Calculated properties

binary-encounter-Bethe (BEB) theory on Hartree-Fock orbitals with an ωB97M-V threshold run on gaseous MoCp(CO)2(NO), name: dicarbonyl(cyclopentadienyl)(nitrosyl)molybdenum (remark: not checked against measurements; its ionization threshold is unsure; Hartree-Fock's electronic state may differ from DFT's) finished: ionization rate constant Kiz for Maxwellian electrons at Te = 2 eV = 1.2e-15 m³/s, ionization rate constant Kiz for Maxwellian electrons at Te = 3 eV = 6.8e-15 m³/s, ionization rate constant Kiz for Maxwellian electrons at Te = 5 eV = 3.5e-14 m³/s, ionization rate constant Kiz for Maxwellian electrons at Te = 10 eV = 1.6e-13 m³/s
binary-encounter-Bethe (BEB) theory on Hartree-Fock orbitals with an ωB97M-V threshold run on gaseous GeMe3(SiMe3), name: trimethyl(trimethylsilyl)germane (remark: not checked against measurements) finished: ionization rate constant Kiz for Maxwellian electrons at Te = 2 eV = 6.5e-16 m³/s, ionization rate constant Kiz for Maxwellian electrons at Te = 3 eV = 5e-15 m³/s, ionization rate constant Kiz for Maxwellian electrons at Te = 5 eV = 3.3e-14 m³/s, ionization rate constant Kiz for Maxwellian electrons at Te = 10 eV = 1.7e-13 m³/s
binary-encounter-Bethe (BEB) theory on Hartree-Fock orbitals with an ωB97M-V threshold run on gaseous RuClBr3, name: tribromochlororuthenium (remark: not checked against measurements; Hartree-Fock's electronic state may differ from DFT's) finished: ionization rate constant Kiz for Maxwellian electrons at Te = 2 eV = 5.4e-16 m³/s, ionization rate constant Kiz for Maxwellian electrons at Te = 3 eV = 4.3e-15 m³/s, ionization rate constant Kiz for Maxwellian electrons at Te = 5 eV = 2.8e-14 m³/s, ionization rate constant Kiz for Maxwellian electrons at Te = 10 eV = 1.4e-13 m³/s
binary-encounter-Bethe (BEB) theory on Hartree-Fock orbitals with an ωB97M-V threshold run on gaseous GaH(OH)2, name: hydridodihydroxogallium (remark: not checked against measurements) finished: ionization rate constant Kiz for Maxwellian electrons at Te = 2 eV = 7e-17 m³/s, ionization rate constant Kiz for Maxwellian electrons at Te = 3 eV = 7.6e-16 m³/s, ionization rate constant Kiz for Maxwellian electrons at Te = 5 eV = 6.1e-15 m³/s, ionization rate constant Kiz for Maxwellian electrons at Te = 10 eV = 3.7e-14 m³/s
binary-encounter-Bethe (BEB) theory on Hartree-Fock orbitals with an ωB97M-V threshold run on gaseous GeCp(OH), name: (cyclopentadienyl)(hydroxo)germanium (remark: not checked against measurements) finished: ionization rate constant Kiz for Maxwellian electrons at Te = 2 eV = 7.6e-16 m³/s, ionization rate constant Kiz for Maxwellian electrons at Te = 3 eV = 4.9e-15 m³/s, ionization rate constant Kiz for Maxwellian electrons at Te = 5 eV = 2.6e-14 m³/s, ionization rate constant Kiz for Maxwellian electrons at Te = 10 eV = 1.2e-13 m³/s
binary-encounter-Bethe (BEB) theory on Hartree-Fock orbitals with an ωB97M-V threshold run on gaseous CrOF2, name: difluorooxochromium (remark: not checked against measurements; Hartree-Fock's electronic state may differ from DFT's) finished: ionization rate constant Kiz for Maxwellian electrons at Te = 2 eV = 1.5e-17 m³/s, ionization rate constant Kiz for Maxwellian electrons at Te = 3 eV = 2.3e-16 m³/s, ionization rate constant Kiz for Maxwellian electrons at Te = 5 eV = 2.7e-15 m³/s, ionization rate constant Kiz for Maxwellian electrons at Te = 10 eV = 2.2e-14 m³/s
binary-encounter-Bethe (BEB) theory on Hartree-Fock orbitals with an ωB97M-V threshold run on gaseous P(SiH3)3, name: tris(silyl)phosphine (remark: not checked against measurements) finished: ionization rate constant Kiz for Maxwellian electrons at Te = 2 eV = 4.9e-16 m³/s, ionization rate constant Kiz for Maxwellian electrons at Te = 3 eV = 4e-15 m³/s, ionization rate constant Kiz for Maxwellian electrons at Te = 5 eV = 2.6e-14 m³/s, ionization rate constant Kiz for Maxwellian electrons at Te = 10 eV = 1.3e-13 m³/s
binary-encounter-Bethe (BEB) theory on Hartree-Fock orbitals with an ωB97M-V threshold run on gaseous SbH2(OiPr), name: dihydrido(isopropoxo)antimony (remark: not checked against measurements) finished: ionization rate constant Kiz for Maxwellian electrons at Te = 2 eV = 3.3e-16 m³/s, ionization rate constant Kiz for Maxwellian electrons at Te = 3 eV = 2.8e-15 m³/s, ionization rate constant Kiz for Maxwellian electrons at Te = 5 eV = 1.8e-14 m³/s, ionization rate constant Kiz for Maxwellian electrons at Te = 10 eV = 9.8e-14 m³/s
binary-encounter-Bethe (BEB) theory on Hartree-Fock orbitals with an ωB97M-V threshold run on gaseous AlH(OiPr), name: hydrido(isopropoxo)aluminium (remark: not checked against measurements) finished: ionization rate constant Kiz for Maxwellian electrons at Te = 2 eV = 6.1e-16 m³/s, ionization rate constant Kiz for Maxwellian electrons at Te = 3 eV = 3.5e-15 m³/s, ionization rate constant Kiz for Maxwellian electrons at Te = 5 eV = 1.9e-14 m³/s, ionization rate constant Kiz for Maxwellian electrons at Te = 10 eV = 9.3e-14 m³/s
binary-encounter-Bethe (BEB) theory on Hartree-Fock orbitals with an ωB97M-V threshold run on gaseous HfCl3(StBu), name: (tert-butanethiolato)trichlorohafnium (remark: not checked against measurements; Hartree-Fock's electronic state may differ from DFT's) finished: ionization rate constant Kiz for Maxwellian electrons at Te = 2 eV = 4.7e-16 m³/s, ionization rate constant Kiz for Maxwellian electrons at Te = 3 eV = 4.3e-15 m³/s, ionization rate constant Kiz for Maxwellian electrons at Te = 5 eV = 3.1e-14 m³/s, ionization rate constant Kiz for Maxwellian electrons at Te = 10 eV = 1.7e-13 m³/s
binary-encounter-Bethe (BEB) theory on Hartree-Fock orbitals with an ωB97M-V threshold run on gaseous MoO2(Me-amd), name: (N,N'-dimethylacetamidinato)dioxomolybdenum (remark: not checked against measurements; Hartree-Fock's electronic state may differ from DFT's) finished: ionization rate constant Kiz for Maxwellian electrons at Te = 2 eV = 5.4e-16 m³/s, ionization rate constant Kiz for Maxwellian electrons at Te = 3 eV = 3.6e-15 m³/s, ionization rate constant Kiz for Maxwellian electrons at Te = 5 eV = 2.2e-14 m³/s, ionization rate constant Kiz for Maxwellian electrons at Te = 10 eV = 1.2e-13 m³/s
binary-encounter-Bethe (BEB) theory on Hartree-Fock orbitals with an ωB97M-V threshold run on gaseous GeH3(SH), name: (sulfanyl)germane (remark: not checked against measurements) finished: ionization rate constant Kiz for Maxwellian electrons at Te = 2 eV = 2.8e-16 m³/s, ionization rate constant Kiz for Maxwellian electrons at Te = 3 eV = 2.2e-15 m³/s, ionization rate constant Kiz for Maxwellian electrons at Te = 5 eV = 1.4e-14 m³/s, ionization rate constant Kiz for Maxwellian electrons at Te = 10 eV = 6.8e-14 m³/s
binary-encounter-Bethe (BEB) theory on Hartree-Fock orbitals with an ωB97M-V threshold run on gaseous CoCl(tmeda), name: chloro(tetramethylethylenediamine)cobalt (remark: not checked against measurements; its ionization threshold is unsure; Hartree-Fock's electronic state may differ from DFT's) finished: ionization rate constant Kiz for Maxwellian electrons at Te = 2 eV = 1.6e-15 m³/s, ionization rate constant Kiz for Maxwellian electrons at Te = 3 eV = 7.6e-15 m³/s, ionization rate constant Kiz for Maxwellian electrons at Te = 5 eV = 3.7e-14 m³/s, ionization rate constant Kiz for Maxwellian electrons at Te = 10 eV = 1.7e-13 m³/s
binary-encounter-Bethe (BEB) theory on Hartree-Fock orbitals with an ωB97M-V threshold run on gaseous NBr3, name: nitrogen tribromide (remark: not checked against measurements) finished: ionization rate constant Kiz for Maxwellian electrons at Te = 2 eV = 3.7e-16 m³/s, ionization rate constant Kiz for Maxwellian electrons at Te = 3 eV = 3.1e-15 m³/s, ionization rate constant Kiz for Maxwellian electrons at Te = 5 eV = 2e-14 m³/s, ionization rate constant Kiz for Maxwellian electrons at Te = 10 eV = 1e-13 m³/s
binary-encounter-Bethe (BEB) theory on Hartree-Fock orbitals with an ωB97M-V threshold run on gaseous CH2FCH2F, name: 1,2-difluoroethane (remark: not checked against measurements) finished: ionization rate constant Kiz for Maxwellian electrons at Te = 2 eV = 2.9e-17 m³/s, ionization rate constant Kiz for Maxwellian electrons at Te = 3 eV = 3.9e-16 m³/s, ionization rate constant Kiz for Maxwellian electrons at Te = 5 eV = 3.9e-15 m³/s, ionization rate constant Kiz for Maxwellian electrons at Te = 10 eV = 2.9e-14 m³/s
binary-encounter-Bethe (BEB) theory on Hartree-Fock orbitals with an ωB97M-V threshold run on gaseous Mn(CO)2, name: dicarbonylmanganese (remark: not checked against measurements; Hartree-Fock's electronic state may differ from DFT's) finished: ionization rate constant Kiz for Maxwellian electrons at Te = 2 eV = 9.6e-16 m³/s, ionization rate constant Kiz for Maxwellian electrons at Te = 3 eV = 4.1e-15 m³/s, ionization rate constant Kiz for Maxwellian electrons at Te = 5 eV = 1.6e-14 m³/s, ionization rate constant Kiz for Maxwellian electrons at Te = 10 eV = 6.6e-14 m³/s
binary-encounter-Bethe (BEB) theory on Hartree-Fock orbitals with an ωB97M-V threshold run on gaseous Si(CH2SiMe3)Cl3, name: trichloro(trimethylsilylmethyl)silane (remark: not checked against measurements) finished: ionization rate constant Kiz for Maxwellian electrons at Te = 2 eV = 3.3e-16 m³/s, ionization rate constant Kiz for Maxwellian electrons at Te = 3 eV = 3.5e-15 m³/s, ionization rate constant Kiz for Maxwellian electrons at Te = 5 eV = 2.8e-14 m³/s, ionization rate constant Kiz for Maxwellian electrons at Te = 10 eV = 1.6e-13 m³/s
binary-encounter-Bethe (BEB) theory on Hartree-Fock orbitals with an ωB97M-V threshold run on gaseous InH(NMe3), name: hydrido(trimethylamine)indium (remark: not checked against measurements) finished: ionization rate constant Kiz for Maxwellian electrons at Te = 2 eV = 1.5e-15 m³/s, ionization rate constant Kiz for Maxwellian electrons at Te = 3 eV = 7.1e-15 m³/s, ionization rate constant Kiz for Maxwellian electrons at Te = 5 eV = 3e-14 m³/s, ionization rate constant Kiz for Maxwellian electrons at Te = 10 eV = 1.2e-13 m³/s
binary-encounter-Bethe (BEB) theory on Hartree-Fock orbitals with an ωB97M-V threshold run on gaseous MnCpF, name: (cyclopentadienyl)fluoromanganese (remark: not checked against measurements; its ionization threshold is unsure; Hartree-Fock's electronic state may differ from DFT's) finished: ionization rate constant Kiz for Maxwellian electrons at Te = 2 eV = 5e-16 m³/s, ionization rate constant Kiz for Maxwellian electrons at Te = 3 eV = 3.3e-15 m³/s, ionization rate constant Kiz for Maxwellian electrons at Te = 5 eV = 1.8e-14 m³/s, ionization rate constant Kiz for Maxwellian electrons at Te = 10 eV = 9.2e-14 m³/s
binary-encounter-Bethe (BEB) theory on Hartree-Fock orbitals with an ωB97M-V threshold run on gaseous SiMe3Cl, name: chlorotrimethylsilane (remark: not checked against measurements) finished: ionization rate constant Kiz for Maxwellian electrons at Te = 2 eV = 2.6e-16 m³/s, ionization rate constant Kiz for Maxwellian electrons at Te = 3 eV = 2.4e-15 m³/s, ionization rate constant Kiz for Maxwellian electrons at Te = 5 eV = 1.8e-14 m³/s, ionization rate constant Kiz for Maxwellian electrons at Te = 10 eV = 1e-13 m³/s
binary-encounter-Bethe (BEB) theory on Hartree-Fock orbitals with an ωB97M-V threshold run on gaseous Ti(NEtMe)2, name: bis(ethylmethylamido)titanium (remark: not checked against measurements; Hartree-Fock's electronic state may differ from DFT's) finished: ionization rate constant Kiz for Maxwellian electrons at Te = 2 eV = 1.5e-15 m³/s, ionization rate constant Kiz for Maxwellian electrons at Te = 3 eV = 7.6e-15 m³/s, ionization rate constant Kiz for Maxwellian electrons at Te = 5 eV = 3.8e-14 m³/s, ionization rate constant Kiz for Maxwellian electrons at Te = 10 eV = 1.8e-13 m³/s
binary-encounter-Bethe (BEB) theory on Hartree-Fock orbitals with an ωB97M-V threshold run on gaseous GeCl4(py), name: tetrachloro(pyridine)germanium (remark: not checked against measurements) finished: ionization rate constant Kiz for Maxwellian electrons at Te = 2 eV = 4.1e-16 m³/s, ionization rate constant Kiz for Maxwellian electrons at Te = 3 eV = 4.1e-15 m³/s, ionization rate constant Kiz for Maxwellian electrons at Te = 5 eV = 3e-14 m³/s, ionization rate constant Kiz for Maxwellian electrons at Te = 10 eV = 1.7e-13 m³/s
binary-encounter-Bethe (BEB) theory on Hartree-Fock orbitals with an ωB97M-V threshold run on gaseous SCl3, name: sulfur trichloride (remark: not checked against measurements) finished: ionization rate constant Kiz for Maxwellian electrons at Te = 2 eV = 2.3e-16 m³/s, ionization rate constant Kiz for Maxwellian electrons at Te = 3 eV = 2.1e-15 m³/s, ionization rate constant Kiz for Maxwellian electrons at Te = 5 eV = 1.5e-14 m³/s, ionization rate constant Kiz for Maxwellian electrons at Te = 10 eV = 8.4e-14 m³/s
binary-encounter-Bethe (BEB) theory on Hartree-Fock orbitals with an ωB97M-V threshold run on gaseous Ga(C5Me5)Me2, name: dimethyl(pentamethylcyclopentadienyl)gallium (remark: not checked against measurements) finished: ionization rate constant Kiz for Maxwellian electrons at Te = 2 eV = 1.7e-15 m³/s, ionization rate constant Kiz for Maxwellian electrons at Te = 3 eV = 9.5e-15 m³/s, ionization rate constant Kiz for Maxwellian electrons at Te = 5 eV = 5e-14 m³/s, ionization rate constant Kiz for Maxwellian electrons at Te = 10 eV = 2.4e-13 m³/s
binary-encounter-Bethe (BEB) theory on Hartree-Fock orbitals with an ωB97M-V threshold run on gaseous SnF(dmamp), name: (1-dimethylamino-2-methyl-2-propoxo)fluorotin (remark: not checked against measurements) finished: ionization rate constant Kiz for Maxwellian electrons at Te = 2 eV = 4.8e-16 m³/s, ionization rate constant Kiz for Maxwellian electrons at Te = 3 eV = 3.7e-15 m³/s, ionization rate constant Kiz for Maxwellian electrons at Te = 5 eV = 2.5e-14 m³/s, ionization rate constant Kiz for Maxwellian electrons at Te = 10 eV = 1.4e-13 m³/s
binary-encounter-Bethe (BEB) theory on Hartree-Fock orbitals with an ωB97M-V threshold run on gaseous AlF2, name: aluminium difluoride (remark: not checked against measurements) finished: ionization rate constant Kiz for Maxwellian electrons at Te = 2 eV = 1.2e-16 m³/s, ionization rate constant Kiz for Maxwellian electrons at Te = 3 eV = 8e-16 m³/s, ionization rate constant Kiz for Maxwellian electrons at Te = 5 eV = 4.8e-15 m³/s, ionization rate constant Kiz for Maxwellian electrons at Te = 10 eV = 2.5e-14 m³/s
binary-encounter-Bethe (BEB) theory on Hartree-Fock orbitals with an ωB97M-V threshold run on gaseous AlI3, name: aluminium triiodide (remark: not checked against measurements) finished: ionization rate constant Kiz for Maxwellian electrons at Te = 2 eV = 7.9e-16 m³/s, ionization rate constant Kiz for Maxwellian electrons at Te = 3 eV = 6.2e-15 m³/s, ionization rate constant Kiz for Maxwellian electrons at Te = 5 eV = 3.6e-14 m³/s, ionization rate constant Kiz for Maxwellian electrons at Te = 10 eV = 1.6e-13 m³/s
binary-encounter-Bethe (BEB) theory on Hartree-Fock orbitals with an ωB97M-V threshold run on gaseous SiCl3(OMe), name: trichloro(methoxy)silane (remark: not checked against measurements) finished: ionization rate constant Kiz for Maxwellian electrons at Te = 2 eV = 1.6e-16 m³/s, ionization rate constant Kiz for Maxwellian electrons at Te = 3 eV = 1.8e-15 m³/s, ionization rate constant Kiz for Maxwellian electrons at Te = 5 eV = 1.5e-14 m³/s, ionization rate constant Kiz for Maxwellian electrons at Te = 10 eV = 9.2e-14 m³/s
binary-encounter-Bethe (BEB) theory on Hartree-Fock orbitals with an ωB97M-V threshold run on gaseous Sc(MeCp), name: (methylcyclopentadienyl)scandium (remark: not checked against measurements; Hartree-Fock's electronic state may differ from DFT's) finished: ionization rate constant Kiz for Maxwellian electrons at Te = 2 eV = 4.1e-15 m³/s, ionization rate constant Kiz for Maxwellian electrons at Te = 3 eV = 1.5e-14 m³/s, ionization rate constant Kiz for Maxwellian electrons at Te = 5 eV = 5.1e-14 m³/s, ionization rate constant Kiz for Maxwellian electrons at Te = 10 eV = 1.7e-13 m³/s
binary-encounter-Bethe (BEB) theory on Hartree-Fock orbitals with an ωB97M-V threshold run on gaseous GeH3(NEtMe), name: (ethylmethylamino)germane (remark: not checked against measurements) finished: ionization rate constant Kiz for Maxwellian electrons at Te = 2 eV = 4.4e-16 m³/s, ionization rate constant Kiz for Maxwellian electrons at Te = 3 eV = 3.1e-15 m³/s, ionization rate constant Kiz for Maxwellian electrons at Te = 5 eV = 2e-14 m³/s, ionization rate constant Kiz for Maxwellian electrons at Te = 10 eV = 1e-13 m³/s
binary-encounter-Bethe (BEB) theory on Hartree-Fock orbitals with an ωB97M-V threshold run on gaseous Co(PF3)2, name: bis(trifluorophosphine)cobalt (remark: not checked against measurements; its ionization threshold is unsure; Hartree-Fock's electronic state may differ from DFT's) finished: ionization rate constant Kiz for Maxwellian electrons at Te = 2 eV = 4e-16 m³/s, ionization rate constant Kiz for Maxwellian electrons at Te = 3 eV = 2.1e-15 m³/s, ionization rate constant Kiz for Maxwellian electrons at Te = 5 eV = 1.1e-14 m³/s, ionization rate constant Kiz for Maxwellian electrons at Te = 10 eV = 6.2e-14 m³/s
binary-encounter-Bethe (BEB) theory on Hartree-Fock orbitals with an ωB97M-V threshold run on gaseous Cr(CO)5, name: pentacarbonylchromium (remark: not checked against measurements; its ionization threshold is unsure; Hartree-Fock's electronic state may differ from DFT's) finished: ionization rate constant Kiz for Maxwellian electrons at Te = 2 eV = 3.8e-16 m³/s, ionization rate constant Kiz for Maxwellian electrons at Te = 3 eV = 2.4e-15 m³/s, ionization rate constant Kiz for Maxwellian electrons at Te = 5 eV = 1.5e-14 m³/s, ionization rate constant Kiz for Maxwellian electrons at Te = 10 eV = 8.3e-14 m³/s